DFT results

β-Si₃N₄(0001) with 6.0 surface NH₂ and 6.0 surface NH species per square nanometre, reaction N-SiH2(NEt2)* + NH3 → N-SiH2(NH2)* + HNEt2 (co-reactant's ligand exchange; following N-H* + SiH2(NEt2)2 → N-SiH2(NEt2)* + HNEt2; the grafted Si is bonded to one NH of the surface), surface cell area 1.50 nm²
functional: ωB97M-V//r2SCAN+rVV10
remark: r2SCAN+rVV10 missed its lab check on barriers
forward reaction barrier from the adsorbed state: 1.60 eV
apparent barrier referenced to separated reactants: 1.31 eV
ΔE‡_rev (adsorbed products): 1.49 eV
Ea,overall incl. desorption (largest energy increase from any state to a later one): 1.60 eV

clean TiN(100), reaction [C4H9O3P]H* + RuCp2 → [C4H9O3P]Ru(C5H5)* + CpH (RuCp2 = bis(cyclopentadienyl)ruthenium) at a full inhibitor layer of butylphosphonic acid (bound by BuPO3H2 → PC4H10O3* + ½ H2; 5.6 per nm²), 1.78 nm² surface unit cell
functional: optB88-vdW//r2SCAN+rVV10
remark: not checked against measurements; from a constrained structure, not a true saddle; its electronic state is in doubt
transition-state energy relative to the adsorbed state: 9.12 eV

F/Si(100)-(2×1) with F-Si-Si-F dimers, etch step (*Si)2(*SiF)SiF + HCl(g) → (*Si)2SiClF + *SiHF (HCl breaking the Si-Si dimer bond), 1.18 nm² supercell
functional: r2SCAN+rVV10
remark: this method missed its lab check on barriers
ΔE‡ relative to the adsorbed reactants: 1.33 eV
ΔE‡ measured from the separated reactants: 1.10 eV
reverse barrier: 2.34 eV
overall reaction barrier, taken as the greatest climb from any state to one after it: 1.33 eV

hydroxylated monoclinic ZrO₂(1̄11) with 4.5 bridging OH nm⁻², reaction C6H6N* + H* → aniline at a full inhibitor layer of aniline (bound by aniline + OH* → C6H6N* + H2O; 2.3 per nm²), 1.33 nm² surface unit cell
functional: optB88-vdW//r2SCAN+rVV10
remark: r2SCAN+rVV10 missed its lab check on layers' densities and losses
energy barrier to reaction: 0.29 eV
energy change of reaction, with the products still adsorbed: -0.20 eV
reaction energy after desorption of the gaseous product: 1.58 eV
by-product desorption energy: 1.77 eV

amorphous HfO2 with 6.7 OH per nm², reaction OH* + aniline → NHPh* + H2O, 1.19 nm² cell
functional: r2SCAN+rVV10
remark: this method missed its lab check on barriers; one patch of a glass that a learned potential made
transition-state energy relative to the adsorbed state: 1.07 eV
transition-state energy referenced to the reactants at infinite separation: -0.33 eV

a-Al₂O₃ (7.2 OH/nm²), reaction O-H* + SiMe2(C2H4CF3)(NMe2) → O-SiMe2(C2H4CF3)* + HNMe2 (SiMe2(C2H4CF3)(NMe2) = (dimethylamino)dimethyl(3,3,3-trifluoropropyl)silane), 1.11 nm² surface unit cell
functional: optB88-vdW//r2SCAN+rVV10
remark: r2SCAN+rVV10 missed its lab check on barriers; a higher saddle may lie on the way; one patch of a glass that a learned potential made; the saddle covers only part of the step; the slab has a lower form
transition-state energy relative to the adsorbed state: 0.78 eV
transition-state energy referenced to the reactants at infinite separation: -0.79 eV

clean GaAs(110) surface, reaction Mg (adatom) + Ga (top layer) → Mg (top layer) + Ga (adatom) (an adatom's exchange into the top layer), surface cell area 1.35 nm²
functional: r2SCAN+rVV10
remark: not checked against measurements
ΔE‡: 1.17 eV
reverse barrier: 0.93 eV

otherwise H-covered Si(110), reaction SiHCl3(g) → SiHCl2* + Cl* (dissociative adsorption) at two bonded surface atoms (bare Ge and bare Ge), 1.25 nm² cell
functional: HSE06-D3(BJ)//r2SCAN+rVV10 with a ωB97M-V cluster correction
remark: r2SCAN+rVV10 missed its lab check on barriers
forward reaction barrier from the adsorbed state: 0.50 eV
apparent barrier referenced to separated reactants: 0.01 eV
reverse barrier: 1.79 eV
effective energy barrier (largest climb from any state to any later state on the path): 0.50 eV

Pt(111) with 3.7×10¹⁴ Cl/cm² on its terrace, etch step *PtCl + *Cl → PtCl2(g) (the Pt is an adatom, and takes Cl from the terrace), surface unit cell of 1.07 nm²
functional: r2SCAN+rVV10
remark: not checked against measurements; a higher saddle may lie on the way; its electronic state is in doubt; the saddle may be that of another motion
kinetic barrier: 0.14 eV
barrier for the reverse step, starting from the adsorbed products: 0.39 eV

otherwise H-terminated Si(001)-(2×1), reaction Si2H6(g) → SiH3* + SiH3* (dissociative adsorption; SiH3 goes to the Si atom and SiH3 to the C atom) at the two atoms of one dimer (bare Si and bare C), surface cell area 2.36 nm²
functional: HSE06-D3(BJ)//r2SCAN+rVV10
remark: r2SCAN+rVV10 missed its lab check on barriers
forward reaction barrier from the adsorbed state: 0.41 eV
apparent barrier referenced to separated reactants: -0.25 eV
reverse barrier: 2.68 eV
effective energy barrier (largest climb from any state to any later state on the path): 0.41 eV

Ru (0001), bare, reaction C4H10O3P* + H2O → BuPO3H2 + OH* at a full inhibitor layer of butylphosphonic acid (bound by BuPO3H2 → PC4H10O3* + ½ H2; 5.7 per nm²), 1.57 nm² surface unit cell
functional: rev-vdW-DF2//r2SCAN+rVV10
remark: r2SCAN+rVV10 missed its lab check on layers' densities and losses; a higher saddle may lie on the way; a lower path may exist; includes a rearrangement of the surface
transition-state energy relative to the adsorbed state: 1.80 eV

Cu (111), bare, reaction Mo(MeCp)(CO)2(NO) → C8H6MoNO3* + H* (by C-H scission; Mo(MeCp)(CO)2(NO) = dicarbonyl(methylcyclopentadienyl)(nitrosyl)molybdenum), 0.88 nm² surface unit cell
functional: r2SCAN+rVV10
remark: this method missed its lab check on barriers; a lower path may exist
transition-state energy relative to the adsorbed state: 1.54 eV
transition-state energy referenced to the reactants at infinite separation: 0.26 eV